{"formula": "non-crystalline Al2SiO5", "case": "reaction Si-O + H2 → Si-H + H-O of one molecule with one Si-O bond, at one 1.61 Å bond picked for a low product, with the attacked Si bonded to 4 O, and the leaving O to 1 Si and 1 Al at an angle of 113° to the bond", "xc": "PBE0-D3(BJ) on r2SCAN+rVV10 geometries", "remark": "not checked against measurements; a learned potential made the glass; other bonds change too; the search is unsure in glasses with a metal", "energy of the molecule beside the bond before it reacts (relative to the free gas and the empty glass) [eV]": -0.21}
{"formula": "Cl-covered Ge(001)-2×1", "case": "neutral Te atom on Ge's site, 1.28 nm² cell", "xc": "RPBE//r2SCAN+rVV10", "remark": "r2SCAN+rVV10 missed its lab check", "segregation energy from the ninth atomic layer to the top atomic layer, with that site's Cl gone to the gas as ½ Cl2 (negative if favourable) [eV]": -0.52}